According to binary-encounter-Bethe (BEB) theory on G0W0 levels//ωB97X-D3(BJ), gaseous ZrF(NMe2) (name: (dimethylamido)fluorozirconium) (remark: not checked against measurements; a ground state's spin is unsure) has a total electron-impact ionization cross section at 50 eV of 14.8 Å², a total electron-impact ionization cross section at 70 eV of 15.5 Å², a total electron-impact ionization cross section at 100 eV of 15.1 Å², a total electron-impact ionization cross section at 200 eV of 12.0 Å², a total electron-impact ionization cross section at 500 eV of 7.13 Å² and a total electron-impact ionization cross section at 1000 eV of 4.34 Å².

At the binary-encounter-Bethe (BEB) theory on G0W0 levels//ωB97X-D3(BJ) level, gaseous Sn(iPr)(NMe2)3 (name: tris(dimethylamido)(isopropyl)tin) (remark: not checked against measurements) shows a total electron-impact ionization cross section at 50 eV of 37.9 Å², a total electron-impact ionization cross section at 70 eV of 39.8 Å², a total electron-impact ionization cross section at 100 eV of 38.3 Å², a total electron-impact ionization cross section at 200 eV of 30.0 Å², a total electron-impact ionization cross section at 500 eV of 17.4 Å² and a total electron-impact ionization cross section at 1000 eV of 10.5 Å².

According to binary-encounter-Bethe (BEB) theory on G0W0 levels//ωB97X-D3(BJ), gaseous CaO (name: calcium monoxide) (remark: not checked against measurements) has a total electron-impact ionization cross section at 50 eV of 9.15 Å², a total electron-impact ionization cross section at 70 eV of 8.98 Å², a total electron-impact ionization cross section at 100 eV of 8.32 Å², a total electron-impact ionization cross section at 200 eV of 6.27 Å², a total electron-impact ionization cross section at 500 eV of 3.56 Å² and a total electron-impact ionization cross section at 1000 eV of 2.12 Å².

At the binary-encounter-Bethe (BEB) theory on G0W0 levels//ωB97X-D3(BJ) level, gaseous Ta(NtBu)Cl (name: (tert-butylimido)chlorotantalum) (remark: not checked against measurements; spin-contaminated) shows a total electron-impact ionization cross section at 50 eV of 22.4 Å², a total electron-impact ionization cross section at 70 eV of 23.2 Å², a total electron-impact ionization cross section at 100 eV of 22.2 Å², a total electron-impact ionization cross section at 200 eV of 17.3 Å², a total electron-impact ionization cross section at 500 eV of 9.99 Å² and a total electron-impact ionization cross section at 1000 eV of 6.02 Å².

According to binary-encounter-Bethe (BEB) theory on G0W0 levels//ωB97X-D3(BJ), gaseous FeF(CO)3 (name: tricarbonylfluoroiron) (remark: not checked against measurements; a ground state's spin is unsure) has a total electron-impact ionization cross section at 50 eV of 11.8 Å², a total electron-impact ionization cross section at 70 eV of 13.5 Å², a total electron-impact ionization cross section at 100 eV of 14.1 Å², a total electron-impact ionization cross section at 200 eV of 12.6 Å², a total electron-impact ionization cross section at 500 eV of 8.24 Å² and a total electron-impact ionization cross section at 1000 eV of 5.24 Å².

At the binary-encounter-Bethe (BEB) theory on G0W0 levels//ωB97X-D3(BJ) level, gaseous SiMe2(OMe) (name: methoxodimethylsilicon) (remark: not checked against measurements) shows a total electron-impact ionization cross section at 50 eV of 14.0 Å², a total electron-impact ionization cross section at 70 eV of 14.7 Å², a total electron-impact ionization cross section at 100 eV of 14.2 Å², a total electron-impact ionization cross section at 200 eV of 11.2 Å², a total electron-impact ionization cross section at 500 eV of 6.52 Å² and a total electron-impact ionization cross section at 1000 eV of 3.93 Å².

According to binary-encounter-Bethe (BEB) theory on G0W0 levels//ωB97X-D3(BJ), gaseous Mo(MeCp)(CO)(NO) (name: carbonyl(methylcyclopentadienyl)(nitrosyl)molybdenum) (remark: not checked against measurements) has a total electron-impact ionization cross section at 50 eV of 25.9 Å², a total electron-impact ionization cross section at 70 eV of 27.5 Å², a total electron-impact ionization cross section at 100 eV of 26.9 Å², a total electron-impact ionization cross section at 200 eV of 21.6 Å², a total electron-impact ionization cross section at 500 eV of 12.9 Å² and a total electron-impact ionization cross section at 1000 eV of 7.84 Å².

At the binary-encounter-Bethe (BEB) theory on Hartree-Fock orbitals with an ωB97M-V threshold level, gaseous Zr(NMe2)3(SMe) (name: tris(dimethylamido)(methanethiolato)zirconium) (remark: not checked against measurements) shows a total electron-impact ionization cross section at 50 eV of 32.0 Å², a total electron-impact ionization cross section at 70 eV of 33.9 Å², a total electron-impact ionization cross section at 100 eV of 33.0 Å², a total electron-impact ionization cross section at 200 eV of 26.1 Å², a total electron-impact ionization cross section at 500 eV of 15.2 Å² and a total electron-impact ionization cross section at 1000 eV of 9.23 Å².

According to binary-encounter-Bethe (BEB) theory on G0W0 levels//ωB97X-D3(BJ), gaseous Hf(NCO)3 (name: tris(isocyanato)hafnium) (remark: not checked against measurements) has a total electron-impact ionization cross section at 50 eV of 16.1 Å², a total electron-impact ionization cross section at 70 eV of 17.7 Å², a total electron-impact ionization cross section at 100 eV of 17.9 Å², a total electron-impact ionization cross section at 200 eV of 15.0 Å², a total electron-impact ionization cross section at 500 eV of 9.23 Å² and a total electron-impact ionization cross section at 1000 eV of 5.71 Å².

At the binary-encounter-Bethe (BEB) theory on G0W0 levels//ωB97X-D3(BJ) level, gaseous Ir(hfac) (name: (hexafluoroacetylacetonato)iridium) (remark: not checked against measurements) shows a total electron-impact ionization cross section at 50 eV of 22.7 Å², a total electron-impact ionization cross section at 70 eV of 25.2 Å², a total electron-impact ionization cross section at 100 eV of 25.9 Å², a total electron-impact ionization cross section at 200 eV of 22.5 Å², a total electron-impact ionization cross section at 500 eV of 14.2 Å² and a total electron-impact ionization cross section at 1000 eV of 8.92 Å².

According to binary-encounter-Bethe (BEB) theory on G0W0 levels//ωB97X-D3(BJ), gaseous Cu(nacnac)(CO) (name: carbonyl(N,N'-dimethyl-2,4-pentanediiminato)copper) (remark: not checked against measurements) has a total electron-impact ionization cross section at 50 eV of 27.6 Å², a total electron-impact ionization cross section at 70 eV of 29.9 Å², a total electron-impact ionization cross section at 100 eV of 29.8 Å², a total electron-impact ionization cross section at 200 eV of 25.0 Å², a total electron-impact ionization cross section at 500 eV of 15.5 Å² and a total electron-impact ionization cross section at 1000 eV of 9.68 Å².

At the binary-encounter-Bethe (BEB) theory on G0W0 levels//ωB97X-D3(BJ) level, gaseous Sn(dmamp)2 (name: bis(1-dimethylamino-2-methyl-2-propoxo)tin) (remark: not checked against measurements) shows a total electron-impact ionization cross section at 50 eV of 46.4 Å², a total electron-impact ionization cross section at 70 eV of 49.0 Å², a total electron-impact ionization cross section at 100 eV of 47.5 Å², a total electron-impact ionization cross section at 200 eV of 37.5 Å², a total electron-impact ionization cross section at 500 eV of 22.0 Å² and a total electron-impact ionization cross section at 1000 eV of 13.3 Å².

According to binary-encounter-Bethe (BEB) theory on G0W0 levels//ωB97X-D3(BJ), gaseous GaMe(iPr) (name: isopropyl(methyl)gallium) (remark: not checked against measurements) has a total electron-impact ionization cross section at 50 eV of 15.4 Å², a total electron-impact ionization cross section at 70 eV of 16.0 Å², a total electron-impact ionization cross section at 100 eV of 15.4 Å², a total electron-impact ionization cross section at 200 eV of 12.2 Å², a total electron-impact ionization cross section at 500 eV of 7.33 Å² and a total electron-impact ionization cross section at 1000 eV of 4.53 Å².

According to binary-encounter-Bethe (BEB) theory on G0W0 levels//ωB97X-D3(BJ), gaseous HfCl2(NMe2) (name: dichloro(dimethylamido)hafnium) (remark: not checked against measurements) has a total electron-impact ionization cross section at 50 eV of 19.3 Å², a total electron-impact ionization cross section at 70 eV of 20.0 Å², a total electron-impact ionization cross section at 100 eV of 19.2 Å², a total electron-impact ionization cross section at 200 eV of 15.0 Å², a total electron-impact ionization cross section at 500 eV of 8.64 Å² and a total electron-impact ionization cross section at 1000 eV of 5.20 Å².

According to binary-encounter-Bethe (BEB) theory on G0W0 levels//ωB97X-D3(BJ), gaseous ZrBr (name: zirconium monobromide) (remark: not checked against measurements; a ground state's spin is unsure) has a total electron-impact ionization cross section at 50 eV of 11.8 Å², a total electron-impact ionization cross section at 70 eV of 11.5 Å², a total electron-impact ionization cross section at 100 eV of 10.5 Å², a total electron-impact ionization cross section at 200 eV of 7.71 Å², a total electron-impact ionization cross section at 500 eV of 4.28 Å² and a total electron-impact ionization cross section at 1000 eV of 2.54 Å².

According to binary-encounter-Bethe (BEB) theory on G0W0 levels//ωB97X-D3(BJ), gaseous TeMe(OSiMe3) (name: methyl(trimethylsiloxo)tellurium) (remark: not checked against measurements) has a total electron-impact ionization cross section at 50 eV of 22.6 Å², a total electron-impact ionization cross section at 70 eV of 23.4 Å², a total electron-impact ionization cross section at 100 eV of 22.3 Å², a total electron-impact ionization cross section at 200 eV of 17.2 Å², a total electron-impact ionization cross section at 500 eV of 9.84 Å² and a total electron-impact ionization cross section at 1000 eV of 5.91 Å².

At the binary-encounter-Bethe (BEB) theory on G0W0 levels//ωB97X-D3(BJ) level, gaseous TaCl2(OH) (name: dichloro(hydroxo)tantalum) (remark: not checked against measurements; a ground state's spin is unsure; spin-contaminated) shows a total electron-impact ionization cross section at 50 eV of 13.8 Å², a total electron-impact ionization cross section at 70 eV of 14.3 Å², a total electron-impact ionization cross section at 100 eV of 13.7 Å², a total electron-impact ionization cross section at 200 eV of 10.7 Å², a total electron-impact ionization cross section at 500 eV of 6.23 Å² and a total electron-impact ionization cross section at 1000 eV of 3.76 Å².

According to binary-encounter-Bethe (BEB) theory on G0W0 levels//ωB97X-D3(BJ), gaseous ZnEt2(PMe3) (name: diethyl(trimethylphosphine)zinc) (remark: not checked against measurements) has a total electron-impact ionization cross section at 50 eV of 27.0 Å², a total electron-impact ionization cross section at 70 eV of 28.5 Å², a total electron-impact ionization cross section at 100 eV of 27.9 Å², a total electron-impact ionization cross section at 200 eV of 22.5 Å², a total electron-impact ionization cross section at 500 eV of 13.6 Å² and a total electron-impact ionization cross section at 1000 eV of 8.38 Å².

At the binary-encounter-Bethe (BEB) theory on G0W0 levels//ωB97X-D3(BJ) level, gaseous As(NMe2)2 (name: bis(dimethylamido)arsenic) (remark: not checked against measurements) shows a total electron-impact ionization cross section at 50 eV of 21.0 Å², a total electron-impact ionization cross section at 70 eV of 21.9 Å², a total electron-impact ionization cross section at 100 eV of 21.0 Å², a total electron-impact ionization cross section at 200 eV of 16.3 Å², a total electron-impact ionization cross section at 500 eV of 9.43 Å² and a total electron-impact ionization cross section at 1000 eV of 5.68 Å².

At the binary-encounter-Bethe (BEB) theory on G0W0 levels//ωB97X-D3(BJ) level, gaseous MoCpCl(CO)3 (name: tricarbonylchloro(cyclopentadienyl)molybdenum) (remark: not checked against measurements) shows a total electron-impact ionization cross section at 50 eV of 28.0 Å², a total electron-impact ionization cross section at 70 eV of 29.9 Å², a total electron-impact ionization cross section at 100 eV of 29.3 Å², a total electron-impact ionization cross section at 200 eV of 23.7 Å², a total electron-impact ionization cross section at 500 eV of 14.1 Å² and a total electron-impact ionization cross section at 1000 eV of 8.60 Å².

According to binary-encounter-Bethe (BEB) theory on G0W0 levels//ωB97X-D3(BJ), gaseous Ni(CO)(PH3) (name: carbonyl(phosphine)nickel) (remark: not checked against measurements) has a total electron-impact ionization cross section at 50 eV of 12.5 Å², a total electron-impact ionization cross section at 70 eV of 13.4 Å², a total electron-impact ionization cross section at 100 eV of 13.5 Å², a total electron-impact ionization cross section at 200 eV of 11.6 Å², a total electron-impact ionization cross section at 500 eV of 7.57 Å² and a total electron-impact ionization cross section at 1000 eV of 4.83 Å².

At the binary-encounter-Bethe (BEB) theory on G0W0 levels//ωB97X-D3(BJ) level, gaseous Ta(NEtMe)2 (name: bis(ethylmethylamido)tantalum) (remark: not checked against measurements) shows a total electron-impact ionization cross section at 50 eV of 30.1 Å², a total electron-impact ionization cross section at 70 eV of 31.0 Å², a total electron-impact ionization cross section at 100 eV of 29.6 Å², a total electron-impact ionization cross section at 200 eV of 22.9 Å², a total electron-impact ionization cross section at 500 eV of 13.2 Å² and a total electron-impact ionization cross section at 1000 eV of 7.96 Å².

At the binary-encounter-Bethe (BEB) theory on G0W0 levels//ωB97X-D3(BJ) level, gaseous Rh(MeCp)(cod) (name: (1,5-cyclooctadiene)(methylcyclopentadienyl)rhodium) (remark: not checked against measurements) shows a total electron-impact ionization cross section at 50 eV of 43.7 Å², a total electron-impact ionization cross section at 70 eV of 45.5 Å², a total electron-impact ionization cross section at 100 eV of 43.9 Å², a total electron-impact ionization cross section at 200 eV of 34.5 Å², a total electron-impact ionization cross section at 500 eV of 20.1 Å² and a total electron-impact ionization cross section at 1000 eV of 12.2 Å².

According to binary-encounter-Bethe (BEB) theory on G0W0 levels//ωB97X-D3(BJ), gaseous Mo(NtBu)2Br (name: bromobis(tert-butylimido)molybdenum) (remark: not checked against measurements) has a total electron-impact ionization cross section at 50 eV of 35.7 Å², a total electron-impact ionization cross section at 70 eV of 37.4 Å², a total electron-impact ionization cross section at 100 eV of 36.1 Å², a total electron-impact ionization cross section at 200 eV of 28.3 Å², a total electron-impact ionization cross section at 500 eV of 16.5 Å² and a total electron-impact ionization cross section at 1000 eV of 9.95 Å².